{"formula": "A15 V3Ir", "sg": "Pm-3n", "case": "under uniaxial strain of +1.5% in the [001] direction", "xc": "HSE06", "mean density of states in a window of roughly ±0.2 eV centred on EF [states/eV per atom]": 0.341, "strain energy [meV/atom]": 4.202, "uniaxial stress (tension positive) [GPa]": 6.764}
{"formula": "ZrN2O6F2", "sg": "P-3m1", "xc": "AK13", "calculated smallest valence-to-conduction band gap at the same k-point [eV]": 3.235}
{"formula": "Sr2CaO3", "sg": "P-3m1", "xc": "LDA", "remark": "doubtful: it includes the strain energy of another functional's geometry", "enthalpy of formation [eV per atom]": -3.11}
{"formula": "lead tin telluride (PbSnTe2)", "sg": "R3m", "case": "under uniaxial strain of -1.2% in the [1-100] direction", "xc": "r²SCAN", "strain energy [meV/atom]": 0.587, "uniaxial stress (tension positive) [GPa]": -0.440}